Calculated properties

With DFT-PBEsol, we obtain for PtCuAl<sub>2</sub> (No. 187) a compression modulus of 148 GPa.

Calculations on Sr<sub>4</sub>SnGeO<sub>8</sub> (No. 12) with DFT-PBEsol yield a compression modulus of 126 GPa.

With GAM, we obtain for Li2LaGaO4 (I-42m) a compression modulus of 85 GPa.

With DFT-PBEsol, we obtain for Ir<sub>2</sub>RhCo<sub>2</sub> (No. 63) a compression modulus of 304 GPa.

Calculations on V<sub>3</sub>Mo (No. 123) with SevenNet-l3i5 (machine-learned potential) yield a compression modulus of 189 GPa.

With DFT-PBEsol, we obtain for Sc<sub>2</sub>S<sub>2</sub>O<sub>6</sub>ClF (No. 6) a compression modulus of 50 GPa.

Calculations on MoIr<sub>2</sub>Ga (No. 123) with DFT-PBEsol yield a compression modulus of 285 GPa.

Calculations on MgScCu<sub>4</sub> (No. 216) with DFT-HSE06 yield a compression modulus of 97 GPa.

Calculations on NaLi2Tl2Br5 (Cm) with PET-MAD-S 1.6 (machine-learned potential) yield a compression modulus of 20 GPa.

With DFT-PBEsol, we obtain for Mg<sub>2</sub>LiGaS<sub>4</sub> (No. 121) a compression modulus of 51 GPa.

Calculations on RePt<sub>3</sub> (No. 139) with DFT-PBEsol yield a compression modulus of 329 GPa.

Calculations on SrNiRuGe<sub>2</sub> (No. 119) with DFT-PBEsol yield a compression modulus of 90 GPa.

With MACE-MPA-0 (machine-learned potential), we obtain for Cr<sub>3</sub>Mo<sub>2</sub>WB<sub>6</sub> (No. 5) a compression modulus of 309 GPa.

With DFT-PBEsol, we obtain for scandium oxysulfide (Sc<sub>2</sub>O<sub>2</sub>S) (No. 164) a compression modulus of 149 GPa.

Calculations on Ba<sub>3</sub>CaFe<sub>2</sub>O<sub>9</sub> (No. 164) with DFT-PBEsol (remark: not the ground state) yield a compression modulus of 123 GPa.

Calculations on Mg<sub>2</sub>HfZrN<sub>4</sub> (No. 10) with PET-OMat-S (machine-learned potential) yield a compression modulus of 175 GPa.

With PET-OMAD-S+D3(BJ) (machine-learned potential), we obtain for TiSiC<sub>2</sub> (No. 186) a compression modulus of 187 GPa.

Calculations on HfNi<sub>3</sub> (No. 221) with optB88-vdW yield a compression modulus of 183 GPa.

Calculations on Ba<sub>3</sub>VSe<sub>5</sub> (No. 140) with MACE-MPA-0+D3(BJ) (machine-learned potential) yield a compression modulus of 39 GPa.

Calculations on BaPtZn<sub>2</sub> (No. 166) with DFT-PBEsol yield a compression modulus of 62 GPa.

Calculations on W<sub>2</sub>SnP (No. 99) with DFT-HSE06 yield a compression modulus of 181 GPa.

With MACE-MPA-0 (machine-learned potential), we obtain for Ag2AsGaO4 (P-3m1) a compression modulus of 111 GPa.

With PET-OMAD-S (machine-learned potential), we obtain for PdSnTe<sub>2</sub> (No. 166) a compression modulus of 67 GPa.

Calculations on PdPt<sub>5</sub>Cu<sub>2</sub> (No. 139) with EAM (force field) yield a compression modulus of 235 GPa.